According to PBEsol, tetragonal Ca2CoNi3P4 (P-4m2) has a density of states within about 0.4 eV of the Fermi energy of 0.549 states/eV per atom, a spin polarization near the Fermi level of -9.55 % and a largest local magnetic moment (spin contribution) of 0.787 μ_B.
According to HSE06, Sc substituting for Ca in BaSrCaFeO6 (F-43m) (1 in 4) has a density of states within about 0.4 eV of the Fermi energy of 0.141 states/eV per atom, a spin polarization near the Fermi level of -97.91 %, a net spin magnetisation per cell of 15 μ_B and a largest local magnetic moment (spin contribution) of 2.666 μ_B.